Computed values

| compound | symmetry | functional | remark | ΔH_f [eV/atom] |
|---|---|---|---|---|
| rhombohedral LaNaTe2 | R-3m, rhombohedral | r²SCAN+rVV10 | doubtful: it includes the strain energy of another functional's geometry | -1.65 |
| rhombohedral BaAsH | R3m, rhombohedral | r²SCAN-L | - | -0.88 |
| orthorhombic Al9HfTa2 | Fmmm, orthorhombic | GGA-PBEsol | - | -0.35 |
| Li2LaAlTe4 | P2/m | PET-MAD-S 1.6 (machine-learned potential) | - | -1.10 |
| TaMo3Au2 | Amm2 | LDA | doubtful: it includes the strain energy of another functional's geometry | 0.08 |
| hexagonal AuCaP | P6_3/mmc, hexagonal | HSE | doubtful: it includes the strain energy of another functional's geometry | -0.93 |
| tetragonal SnAgAu2 | I-4m2, tetragonal | HSE | doubtful: it includes the strain energy of another functional's geometry | -0.04 |
| monoclinic IrSiS | P2_1/c, monoclinic | r²SCAN+rVV10 | - | -0.76 |
| orthorhombic ordered GeS0.125Se0.75Te0.125 | Cmmm, orthorhombic | GGA-PBEsol | - | -0.22 |
| rhombohedral SrBa2Li3P3 | R32, rhombohedral | r²SCAN | - | -1.06 |
| orthorhombic MoWNbSi6 | Fmm2, orthorhombic | HSE | - | -0.46 |
| rhombohedral Zn3Pb2STe4 | R3m, rhombohedral | HSE | - | -0.45 |